Simulation summary

Be₂MgS₄Zn (space group P-42m, no. 111), (001) plane strained biaxially by +1% by PBEsol -> strain energy 1.135 meV atom⁻¹, average in-plane stress (tensile positive) 1.038 GPa
AsPSc₂Se₈ (space group C2, no. 5) by rVV10 -> bulk modulus B 32 GPa
ordered BaS₀.₂₅Se₀.₇₅ (space group P4/mmm, no. 123) by HSE03 (remark: doubtful) -> conduction-band effective mass 0.42 mₑ
Al₆AsP₂Sb₃ (space group P3m1, no. 156), (11-20) plane strained biaxially by -3% by r2SCAN -> strain energy 20.10 meV atom⁻¹, average in-plane stress (tensile positive) -4.253 GPa
ordered Zn₀.₅Cd₀.₅S (space group P-4m2, no. 115) by PBEsol -> direction-averaged optical dielectric constant 6.283, n_avg (long-wavelength limit, mean over directions) 2.507
Al₂Mg₂S₂Se₃ (space group P-3m1, no. 164), -3% uniaxial deformation along [1-100] by r2SCAN0 -> calculated minimum vertical band gap 3.474 eV
AlPS3Se (space group P1) by PBEsol -> conduction-band effective mass 0.68 mₑ
WC-type SeZr by PBEsol -> mean density of states in a window of roughly ±0.2 eV centred on E_F 0.103 states/eV per atom, G_H 80.04 GPa, E_Hill 199.6 GPa, elastic stiffness constant C11 189.9 GPa, elastic stiffness constant C12 80.84 GPa, elastic stiffness constant C13 101.9 GPa
NaH₃N₃C₃O₃Cl (space group R3m, no. 160) by r2SCAN -> volume per atom 13.5 Å³ per atom
AuCa₂ (space group Cmce, no. 64), +0.5% uniaxial deformation along [100] by HSE06 -> mean density of states in a window of roughly ±0.2 eV centred on E_F 0.610 states/eV per atom
BaGeMn (space group P4/nmm, no. 129), -3% biaxial strain parallel to (100), zero out-of-plane strain by r2SCAN (remark: doubtful: this method may have relaxed the cell to another structure than the given one; without LO-TO splitting) -> top zone-centre optical mode 219 cm-1
AlN₃Sc₂ (space group I4/mmm, no. 139), (001) plane strained biaxially by +2% by PBE0 -> calculated minimum vertical band gap 2.210 eV